Computed values

At the GFN1-xTB (tight binding) level, In₃Al₂NAs₄ (space group Imm2) (remark: without LO-TO splitting) shows a highest Γ-point phonon frequency of 554 1/cm.
According to PET-OMat-S (machine-learned potential), RhPd₃Zn₄ (space group P4/mmm) (remark: without LO-TO splitting) has a highest Γ-point phonon frequency of 222 1/cm.
At the PBEsol level, BiSeO (space group I4/mmm) (+2% uniaxial strain along [001]) (remark: without LO-TO splitting) shows a highest Γ-point phonon frequency of 387 1/cm.
At the HSE06 level, SrAuCuSi2 (space group I-4m2) (+1.6% uniaxial strain along [001]) (remark: without LO-TO splitting) shows a highest Γ-point phonon frequency of 362 1/cm.